PET-OMat-S (machine-learned potential) run on Al4N3P in Pm, neutral Al vacancy (site 4 of 4), under +1.5% of biaxial strain in the (001) plane (on the ordered crystal's own axes), 32-atom cell, from the pure elements finished: defect formation enthalpy ΔH_f = 5.87 eV
DFT-PBEsol run on orthorhombic HfSiO4 in Cmmm, orthorhombic, neutral Si vacancy, 24-atom supercell, elemental reference states finished: defect formation enthalpy ΔH_f = 12.56 eV
PET-OMat-S (machine-learned potential) run on Ga3Al2As4Sb in R3m, neutral Ga vacancy (site 1 of 3), 30-atom cell, from the pure elements finished: defect formation enthalpy ΔH_f = 1.56 eV
DFT (LDA) run on monoclinic WMo7N8 in Cm, monoclinic, neutral Mo vacancy (site 4 of 5), 32-atom supercell, elemental reference states (remark: doubtful: it includes the strain energy of another functional's geometry) finished: defect formation enthalpy ΔH_f = 1.91 eV
MACE-MPA-0 (machine-learned potential) run on monoclinic InGa2AlO6 in Cm, monoclinic, neutral In-on-Ga antisite defect (site 2 of 2), 30-atom supercell, elemental reference states finished: defect formation enthalpy ΔH_f = 1.45 eV
MACE-MPA-0 (machine-learned potential) run on tetragonal NbTaMo2 in I4/mmm, tetragonal, neutral Mo-on-Ta antisite defect, -3% biaxial (001) strain, 32-atom supercell, elemental reference states finished: defect formation enthalpy ΔH_f = 0.00 eV
MACE-MPA-0 (machine-learned potential) run on rhombohedral NaInO2 in R-3m, rhombohedral, neutral interstitial Cu, 28-atom supercell, elemental reference states finished: defect formation enthalpy ΔH_f = 3.25 eV
DFT-PBEsol run on orthorhombic Ru2PSb in Pmn21, orthorhombic, neutral interstitial P, 32-atom supercell, elemental reference states (remark: doubtful: it includes the strain energy of another functional's geometry) finished: defect formation enthalpy ΔH_f = 1.36 eV
MACE-MPA-0 (machine-learned potential) run on rhombohedral Al2NP in R3m, rhombohedral, neutral interstitial N, biaxially strained by +0.75% in the (0001) plane (ordered-cell indices), supercell of 28 atoms, chemical potentials of the pure elements finished: defect formation enthalpy ΔH_f = 0.52 eV
r2SCAN+rVV10 run on rhombohedral KBe2BO3F2 in R32, rhombohedral, neutral B vacancy, 36-atom supercell, elemental reference states (remark: doubtful: it includes the strain energy of another functional's geometry) finished: defect formation enthalpy ΔH_f = 11.60 eV
DFT-PBEsol run on hexagonal RuPt in P-6m2, hexagonal, neutral Pt vacancy, Pt-rich environment, 36 atoms per supercell (remark: doubtful) finished: defect formation enthalpy ΔH_f = 1.36 eV
DFT (LDA) run on trigonal ScInN2 in P3m1, trigonal, neutral interstitial N, 36-atom supercell, elemental reference states (remark: doubtful: it includes the strain energy of another functional's geometry) finished: defect formation enthalpy ΔH_f = 1.68 eV
DFT (LDA) run on rhombohedral SnSi4C5 in R3m, rhombohedral, neutral C-on-Si antisite defect (site 3 of 4), 40-atom supercell, elemental reference states (remark: doubtful: it includes the strain energy of another functional's geometry) finished: defect formation enthalpy ΔH_f = 4.46 eV
DFT-PBEsol run on rhombohedral Al4Zr2C5 in R-3m, rhombohedral, neutral C vacancy (next to 3 Al and 3 Zr), 44-atom supercell, elemental reference states finished: defect formation enthalpy ΔH_f = 0.83 eV
DFT-PBEsol run on tetragonal SnGeTe2 in P4/mmm, tetragonal, neutral Sn vacancy, 32-atom supercell, elemental reference states (remark: doubtful) finished: defect formation enthalpy ΔH_f = 0.72 eV
DFT-PBEsol run on CoNi2Si6 in Immm, neutral Co interstitial, 36-atom cell, from the pure elements finished: defect formation enthalpy ΔH_f = 0.03 eV